Simulation summary

[transition-state theory on RPBE//r²SCAN+rVV10] otherwise H-covered 4H-SiC(0001) with bilayer steps, reaction CH3* + H* → CH4(g) (recombinative desorption) at an atom of a step's edge and the lower terrace's nearest (C-CH3 and Si-H), 2.62 nm² cell (remark: r2SCAN+rVV10 missed its lab check on barriers; a state with two lone dangling bonds may have a lower, spin-polarized form): log10 of the rate constant in s⁻¹ at 1100 °C = 5.1, log10 of the rate constant in s⁻¹ at 1350 °C = 6.8, log10 of the rate constant in s⁻¹ at 1600 °C = 8.1
[r²SCAN+rVV10 with HSE06 band edges] α-As₂Te₃, silicon at the arsenic position, on the 4i site with 6 Te neighbours at a mean 2.87 Å (remark: spin-orbit coupling matters here, and is left out; a charge may not be stable; this method missed its lab check): charge-state transition level (0/+1) referenced to the VBM = 0.41 eV, charge-state transition level (0/+1) under the CBM = 0.35 eV, charge-state transition level (−1/0) referenced to the VBM = 0.49 eV, charge-state transition level (−1/0) under the CBM = 0.27 eV
[scalar-relativistic Hartree-Fock] Cr–Se pair (neutral atoms, isolated), lowest electronic state found, relative to the separate atoms (remark: not checked against measurements): interatomic potential energy U(r) at r = 1.2 Å = 47.48 eV, interatomic potential energy U(r) at r = 1.3 Å = 31.53 eV, interatomic potential energy U(r) at r = 1.4 Å = 21.23 eV, interatomic potential energy U(r) at r = 1.5 Å = 14.16 eV, interatomic potential energy U(r) at r = 1.6 Å = 8.947 eV, interatomic potential energy U(r) at r = 1.8 Å = 3.074 eV
[ωB97M-V//ωB97X-D3(BJ)] the gas-phase ion-pair formation e⁻ + PH(OH) → P(OH)⁺ + H⁻ + e⁻ (remark: not checked against measurements): 0 K thermochemical threshold energy = 10.66 eV